Simulation summary

Compound	Space group	Theory	Result
orthorhombic NaK5O2Br2	Amm2, no. 38	r2SCAN+rVV10	electron occupation of the 3p subshell per potassium atom 6.0; occupied K 3p band center relative to the valence band maximum -13.81 eV; electron occupation of the 2p subshell per oxygen atom 5.4; occupied O 2p band center relative to the valence band maximum -0.50 eV; electron occupation of the 4p subshell per bromine atom 5.7; occupied Br 4p band center relative to the valence band maximum -3.91 eV
BaMgAu4Ga2	R-3m	r²SCAN	electron occupation of the 5p subshell per barium atom 6.0; centre of gravity of the occupied Ba 5p states with respect to the Fermi energy -13.63 eV; electron occupation of the 5d subshell per gold atom 9.7; centre of gravity of the occupied Au 5d states with respect to the Fermi energy -4.84 eV; electron occupation of the 4s subshell per gallium atom 1.5; centre of gravity of the occupied Ga 4s states with respect to the Fermi energy -6.18 eV